Computed values

At the LAK ΔSCF on r2SCAN geometries level, a Zr atom (bonded to 6 O at 2.02 to 2.16 Å; 3.4 Å from the defect's centre; 3.0 Å into the orthorhombic Hf0.5Zr0.5O2 from the electrode's outer plane that the polarization points towards) at Cl on O's site (1.5 Å into the orthorhombic Hf0.5Zr0.5O2 from the electrode's outer plane that the polarization points towards) in a stack of W(001)/o-Hf<sub>0.5</sub>Zr<sub>0.5</sub>O<sub>2</sub>/W(001) capacitor with an excess of 6.0 O/nm² (remark: atoms' shifts narrowly missed their lab check; one small model of the interface; the stack has a lower, rebuilt form; includes a wider rearrangement of the stack; a final state screened by an electron from the metal, up to 1 eV under the poorly screened one; the oxide's binding energies are probably too high) shows a Fermi-referenced Zr 3d binding energy of the solid minus the vacuum-referenced value for ZrF<sub>4</sub> gas of -9.44 eV.
At the PBEsol ΔSCF on r2SCAN geometries level, a Zr atom (bonded to 6 O at 1.95 to 2.18 Å; 3.1 Å into the monoclinic ZrO2(010) from the electrode's outer plane) in a stack of monoclinic ZrO<sub>2</sub>(010) slab contacted on both sides by TiN(001), with a surplus of 5.5 O atoms nm⁻² (remark: atoms' shifts narrowly missed their lab check; one small model of the interface; the oxide's binding energies are probably too high) shows a Fermi-referenced Zr 3d binding energy of the solid minus the vacuum-referenced value for ZrF<sub>4</sub> gas of -9.33 eV.